- Hf(OEt)4 adsorbed on Si(100)-(2×1), with one OH and one H on each dimer, and every OH on the same side of the row, 0.42 intact molecules per nm²: rev-vdW-DF2//r²SCAN+rVV10 (remark: not checked against measurements; partly dissociated, with a bond stretched by over 18%; counts from the monomer, though the vapour can be largely dimers; a bond of the surface opens) adsorption energy E_ads (negative = exothermic) -1.32 eV
- bare wurtzite ZnO(10-10), reaction Zn(tfac)2* + 2 H* (on O) → Zn vacancy holding 2 H + Zn(tfac)2(g) (tfac = trifluoroacetylacetonate) at a top Zn atom (originally bonded to 3 O), 1.34 nm² cell: RPBE//r²SCAN+rVV10 (remark: not checked against measurements; a state may be metastable; crowded by its periodic images) energy cost of releasing the etch product from the surface into the gas phase 0.22 eV
- OH-terminated amorphous InGaZnO4 (6.9 OH nm⁻²), C atom (in C3H8AlO2; bonded to H, O and 2 C) of the adsorbed product of the step O-AlMe(OiPr)* + H2O → O-Al(OH)(OiPr)* + CH4 (earlier: AlMe2(OiPr) monomer binds at O-H and loses Me as CH4), at a coverage of 0.86/nm²: HSE06 ΔSCF on r²SCAN+rVV10 geometries (remark: not checked against measurements; one small patch, and a learned potential made the glass; the surface is metastable, as it has a lower form; the product may have lower forms) C 1s XPS chemical shift vs. C bonded to H, O and 2 C in gaseous dimethylaluminium isopropoxide -0.36 eV
- gas-phase ion-pair formation e⁻ + SiH2(SiMe3) → SiH2⁻ + SiMe3⁺ + e⁻: CCSD(T)//ωB97X-D3(BJ) (remark: not checked against measurements) 0 K thermochemical limit for the reaction 7.72 eV
- β-Si3N4 (P63/m), C on Si's site next to a vacancy of N, charge 0, spin 1/2, on the N site with 3 Si at a mean 1.73 Å, about Cs symmetry, nucleus: Si with 4 N at 1.73 to 1.74 Å, 5.17 Å from the atom with the most spin, mean of 2 alike: HSE (remark: the isotropic part lacks core polarization) ²⁹Si HFC Axx (principal value of smallest magnitude) -5.08 MHz, ²⁹Si principal hyperfine coupling constant (intermediate in magnitude) -5.17 MHz, largest-magnitude principal component of A(²⁹Si) -6.22 MHz
- H loss from Mo(N(CH3)2)4* to give Mo(CH3NCH2)(N(CH3)2)3* and H* on Mo(110) in the presence of 11.4 O adatoms per nm², slab area 1.75 × 10⁻¹⁴ cm² per cell: rev-vdW-DF2 (remark: this method missed its lab check on clean surfaces' barriers; the layer has a lower arrangement that the search missed; any barrier to entering the layer is left out) apparent activation energy relative to the gas-phase reactant -1.54 eV
- reaction Ru(acac)(CO)2* → Ru(acac)(CO)* + CO* on Ru(10-15), acac: acetylacetonate: harmonic transition-state theory on r²SCAN+rVV10//rev-vdW-DF2 (remark: the same calculation in rev-vdW-DF2 missed its lab check on barriers; the barrier may be too low, as DFT didn't follow the whole path) log10 of the rate constant of the forward reaction in s⁻¹ at 200 °C 9.4, log10 of the rate constant of the forward reaction in s⁻¹ at 300 °C 9.7, log10 of the rate constant of the forward reaction in s⁻¹ at 400 °C 9.9, log10 of the site-normalized backward rate constant in s⁻¹ at unit coverages, 300 °C 4.6
- α-Al2O3 (R-3c), Ga on Al's site, net spin 0 μB at charge 0 and 1 μB at charge -1: r²SCAN (remark: one charge is never the lowest (negative U); such values missed their lab check) reorganization energy in charge state 0, from the optimized geometry of charge state -1 1.96 eV, S (q = 0, from the q = -1 geometry) 34, energy of the effective phonon mode at charge 0, 1D configuration coordinate for the 0/-1 transition 52 meV, energy of the effective phonon mode at charge -1, 1D configuration coordinate for the 0/-1 transition 44 meV, emission bandwidth at 0 K for hole capture by a center of charge -1 0.80 eV
- non-crystalline In–Ga–Zn oxide with [In]:[Ga]:[Zn] = 1:3:6, O atom (bonded to 1 Ga and 2 Zn; 3.82 Å from the defect) at an O vacancy (charge 0; the missing O was bonded to 1 Ga and 2 Zn; nearest metals Ga at 1.5 Å, Zn at 1.6 Å, Zn at 2.6 Å, Ga at 2.9 Å and Zn at 3.7 Å): HSE06 on r²SCAN geometries (remark: such values missed their lab check; a learned potential made the glass; includes a lasting rearrangement of the glass) nuclear quadrupole coupling constant C_Q of ¹⁷O 4.72 MHz
- bare Rh(111) surface, Al atom (bonded to 3 C, and to 3 Rh of the surface) of intact adsorbed AlMe3, at a coverage of 1.01/nm²: RPBE ΔSCF on r²SCAN+rVV10 geometries (remark: not checked against measurements) core-level Al 2p3/2 binding-energy shift (relative to Al bonded to 3 C in gaseous AlMe3, after adding the adsorbate-free surface's work function) -1.53 eV
- zinc blende aluminium antimonide, hydrogen in an interstitial position (H(i)): r²SCAN+rVV10 d_min(H–Al), q = +1 1.75 Å, d_min(H–Al), q = -1 1.77 Å
- HfC (Fm-3m), Cu migration by the vacancy mechanism, on C's site, paired with a vacancy of C: r²SCAN (remark: this method missed its lab check) Q at fixed vacancy concentration 3.37 eV
- decomposition C2H2* → CHC* + H* over MnP-structured RhSi (011), Si termination, axes b < a < c: rev-vdW-DF2 (remark: not checked against measurements) ΔE of reaction with adsorbates at infinite separation 0.72 eV
- gaseous PdOF⁺, triplet, cation of: fluorooxopalladium: ωB97M-V//ωB97X-D3(BJ) (remark: the singlet is spin-contaminated, so the true gap is probably about twice this) ΔE(triplet → singlet) excluding zero-point energy 0.55 eV
- zinc blende indium monophosphide (F-43m), diffusion of indium-site silicon via indium vacancies, path: the lowest for long-range travel, charge -2: GGA-PBEsol (remark: the same calculation in r2SCAN missed its lab check) lowest eigenvalue of the saddle-point elastic dipole tensor relative to the orientation-averaged ground state (positive for lattice expansion) -4.6 eV, intermediate principal component of the activation elastic dipole, saddle point minus orientation-averaged ground state (positive if it expands the crystal) -3.6 eV, largest eigenvalue of ΔPij = Pij(saddle) − ⟨Pij(ground state)⟩ averaged over orientations (positive for lattice expansion) 4.2 eV
- CH3NH* → CH3* + NH* on Co/Si-terminated CoSi(100): optB88-vdW//rev-vdW-DF2 (remark: the same calculation in rev-vdW-DF2 missed its lab check) activation energy (Ea) relative to the adsorbed reactant state 1.85 eV